Calculated properties

BiNbReO6 (space group R3), transition: Néel by HSE06 fit to orders -> paramagnetic Curie temperature θ_p by energy-mapping analysis with HSE06 -579 K
rhombohedral InMoO3 (space group R3c), transition: either by HSE06 fit to orders -> paramagnetic Curie temperature θ_p by energy-mapping analysis with HSE06 -50 K
trigonal MnFeSc2O6 (space group P31m), transition: either by HSE06 fit to orders -> paramagnetic Curie temperature θ_p by energy-mapping analysis with HSE06 -781 K
cubic MnMo2O4 (space group Fd-3m), transition: Néel by HSE06 fit to orders -> paramagnetic Curie temperature θ_p by energy-mapping analysis with HSE06 -1040 K
tetragonal spinel CuCr2O4, transition: Curie by HSE06 fit to orders -> paramagnetic Curie temperature θ_p by energy-mapping analysis with HSE06 -294 K [experimental value: CuCr2O4 (spinel): Curie-Weiss temperature -600 K]
tetragonal Cu2CrO5 (space group I41/a), transition: Néel by HSE06 fit to orders -> paramagnetic Curie temperature θ_p by energy-mapping analysis with HSE06 2 K
monoclinic VB2O4 (space group P21), transition: Néel by HSE06 fit to orders -> paramagnetic Curie temperature θ_p by energy-mapping analysis with HSE06 -83 K
Ni2P2O7 (space group Fdd2), transition: Néel by HSE06 fit to orders -> paramagnetic Curie temperature θ_p by energy-mapping analysis with HSE06 5 K
MnSi2B2O8 (space group P-3), transition: Néel by HSE06 fit to orders -> paramagnetic Curie temperature θ_p by energy-mapping analysis with HSE06 -3 K
hexagonal CuFeRh2O5 (space group P-6m2), transition: Néel by HSE06 fit to orders -> paramagnetic Curie temperature θ_p by energy-mapping analysis with HSE06 -1696 K
Cu5FeRh6O13 (space group P-6m2), transition: Néel by HSE06 fit to orders -> paramagnetic Curie temperature θ_p by energy-mapping analysis with HSE06 -1924 K
cubic CuFe3O6 (space group Ia-3), transition: Néel by HSE06 fit to orders -> paramagnetic Curie temperature θ_p by energy-mapping analysis with HSE06 -620 K
orthorhombic MoBr2F2 (space group Cmce), transition: Néel by HSE06 fit to orders -> paramagnetic Curie temperature θ_p by energy-mapping analysis with HSE06 -82 K
RbFeO2 (space group P21), transition: Néel by HSE06 fit to orders -> paramagnetic Curie temperature θ_p by energy-mapping analysis with HSE06 -1317 K
hexagonal FeInO3, transition: either by HSE06 fit to orders -> paramagnetic Curie temperature θ_p by energy-mapping analysis with HSE06 -1010 K
monoclinic MnFeF5 (space group C2/c), transition: Curie by HSE06 fit to orders -> paramagnetic Curie temperature θ_p by energy-mapping analysis with HSE06 -380 K